DFT results

When an iridium dopant on a platinum site (next to 3 Ag and 9 Pt) in intermetallic Pt<sub>3</sub>Ag<sub>2</sub> (P-3m1, trigonal) (1 in 21) is calculated with r2SCAN meta-GGA, the N(E) within ~0.4 eV of E<sub>F</sub> is 0.760 states/eV per atom.

When neutral V$_\text{Te}$ (site 2 of 8) in Mo2 Te8 Ti1 W1 (P1) (supercell size: 24 atoms) is calculated with r2SCAN+rVV10, the N(E) within ~0.4 eV of E<sub>F</sub> is 0.205 states/eV per atom.

We ran r2SCAN meta-GGA on indium on a lattice site in aluminium (I4/mmm, tetragonal) (1 in 36) and found that its N(E) within ~0.4 eV of E<sub>F</sub> is 0.348 states/eV per atom.

We ran HSE06 hybrid DFT on a gallium dopant on an aluminum site (7-fold site) in intermetallic SrCu<sub>2</sub>Al<sub>3</sub> (Cmcm, orthorhombic) (1 in 12) and found that its N(E) within ~0.4 eV of E<sub>F</sub> is 0.182 states/eV per atom.

When a zinc dopant on an indium site in intermetallic Ca<sub>5</sub>Cu<sub>2</sub>In (Fmmm, orthorhombic) (1 in 4) is calculated with DFT-LDA, the N(E) within ~0.4 eV of E<sub>F</sub> is 0.696 states/eV per atom.

We ran r2SCAN+SOC on a neutral interstitial carbon atom in LaRhAl<sub>4</sub>Si<sub>2</sub> (lanthanum rhodium aluminum silicide) (P4/mmm, tetragonal) (32-atom cell) and found that its N(E) within ~0.4 eV of E<sub>F</sub> is 0.257 states/eV per atom.

When a lanthanum dopant on a hafnium site (13-fold site) in Hf<sub>5</sub>Te<sub>4</sub> (hafnium telluride) (I4/m, tetragonal) (10% La) is calculated with AM05, the N(E) within ~0.4 eV of E<sub>F</sub> is 0.686 states/eV per atom.

When a nickel dopant on a tin site in D019 Ti<sub>3</sub>Sn (P6<sub>3</sub>/mmc, hexagonal) (1 in 6) is calculated with optB88-vdW, the N(E) within ~0.4 eV of E<sub>F</sub> is 1.316 states/eV per atom.

We ran SG4 on a niobium dopant on a hafnium site in intermetallic HfRhCuAl (F-43m, cubic) (1 in 8) and found that its N(E) within ~0.4 eV of E<sub>F</sub> is 0.568 states/eV per atom.

When SnGePb3Si3 (Cm) is calculated with SCAN, the N(E) within ~0.4 eV of E<sub>F</sub> is 0.136 states/eV per atom.

We ran r2SCAN+D3(BJ)-ATM on Y<sub>8</sub>CSe<sub>3</sub>S<sub>4</sub> (R-3m, rhombohedral) and found that its N(E) within ~0.4 eV of E<sub>F</sub> is 0.331 states/eV per atom.

When an iron dopant on an iridium site in intermetallic Zr<sub>3</sub>Ti<sub>2</sub>Ir<sub>3</sub> (P6<sub>3</sub>/mcm, hexagonal) (8.33% Fe) is calculated with r2SCAN+SOC, the N(E) within ~0.4 eV of E<sub>F</sub> is 0.921 states/eV per atom.

When Hf2Ta3Mo3C8 (P1) is calculated with r2SCAN+SOC, the N(E) within ~0.4 eV of E<sub>F</sub> is 0.286 states/eV per atom.

When a lithium dopant on an aluminum site in L21 TiCu<sub>2</sub>Al (1 in 8) is calculated with HSE06 hybrid DFT, the N(E) within ~0.4 eV of E<sub>F</sub> is 0.291 states/eV per atom.

When an yttrium dopant on a hafnium site in HfTa<sub>3</sub>C<sub>2</sub> (hafnium tantalum carbide) (P-3m1, trigonal) (1 in 6) is calculated with r2SCAN meta-GGA, the N(E) within ~0.4 eV of E<sub>F</sub> is 0.495 states/eV per atom.

We ran optB88-vdW on Hf substituting for In in AuIn2 (Fm-3m) (12.5% Hf) and found that its N(E) within ~0.4 eV of E<sub>F</sub> is 0.422 states/eV per atom.

We ran DFT (PBEsol) on a nitrogen dopant on a sulfur site in NiAs-type niobium(II) sulfide (1 in 18) and found that its N(E) within ~0.4 eV of E<sub>F</sub> is 0.609 states/eV per atom.

When a lead dopant on a silver site (next to 10 Ag and 2 Sn) in intermetallic Ag<sub>8</sub>Sn (I4/mmm, tetragonal) (1 in 24) is calculated with OFR2, the N(E) within ~0.4 eV of E<sub>F</sub> is 0.277 states/eV per atom.

We ran r2SCAN+rVV10 on trititanium aluminide (I4/mmm, tetragonal) and found that its N(E) within ~0.4 eV of E<sub>F</sub> is 0.993 states/eV per atom.

When a bismuth dopant on a silicon site (site 4 of 4) in Ti<sub>4</sub>RuNi<sub>3</sub>Si<sub>4</sub> (titanium ruthenium nickel silicide) (Pm, monoclinic) (1 in 8) is calculated with r2SCAN meta-GGA, the N(E) within ~0.4 eV of E<sub>F</sub> is 0.624 states/eV per atom.

We ran HISS on a neutral missing gallium atom (site 1 of 2) in intermetallic SrPd<sub>2</sub>Ga (R-3m, rhombohedral) (48-atom cell) and found that its N(E) within ~0.4 eV of E<sub>F</sub> is 0.329 states/eV per atom.

We ran HSEsol on Cu substituting for Ag in φ-AgIn2 (I4/mcm) (1 in 8) and found that its N(E) within ~0.4 eV of E<sub>F</sub> is 0.320 states/eV per atom.

When Ba<sub>4</sub>SbAs<sub>3</sub> (P1, triclinic) is calculated with vdW-DF-cx, the N(E) within ~0.4 eV of E<sub>F</sub> is 0.208 states/eV per atom.

We ran r2SCAN meta-GGA on F substituting for B (site 3 of 3) in hP12-WB2 (P63/mmc) (1 in 32) and found that its N(E) within ~0.4 eV of E<sub>F</sub> is 0.248 states/eV per atom.